Mo(110) (clean surface), Cl atom (bonded to 3 Mo of the surface; one of 2 alike) of the adsorbed product of the step WCl4* → WCl3* + Cl* (earlier: WCl5 dissociates at its bond to Cl), coverage = 0.89/nm2
functional: r2SCAN+rVV10
remark: the product may have lower forms
shortest Cl–Mo bond length to the surface: 2.50 Å
longest Cl–Mo bond length to the surface: 2.61 Å
vertical position with respect to the top non-H surface atom prior to adsorption: 2.0 Å